Calculated properties

ScLiTe₂ in #166 by r2SCAN+rVV10 -> computed least direct gap 1.48 eV
Ba24IrSb7(BO3)8 in P-3m1, (10-12) surface by r2SCAN -> surface energy 0.75 J/m2
Ca₂SrSiO₅(100) slab in #140 by r2SCAN -> adsorption energy of H2O by r2SCAN -0.97 eV
Al₁₅Zr₇HfLu₁₇C₃₂(001) slab in #8 by r2SCAN (remark: on the HfAl7 side of (001), C next to Hf, H to C) -> energy of CH4's fragments side by side in r2SCAN -0.38 eV
CuTa₂O₆ (copper(II) tantalate) in #71, (010) facet by r2SCAN+U -> ionization energy 7.36 eV
CaW6O12 in R-3 by HSE06 -> computed band gap 2.22 eV
AlSm₃O₆ in #36 by r2SCAN+rVV10 -> formation energy -3.71 eV/atom
Hg₅K₁₆Te₈(101) slab in #123 by r2SCAN+rVV10 -> surface energy 0.31 J/m2